## Ga2Al2Bi3As (space group Fmm2)
DFT-PBE results
remark: doubtful: it includes the strain energy of another functional's geometry
mixing energy relative to GaAlBi2 and GaAlAs2 in the P-4m2 structure: 25.65 meV/atom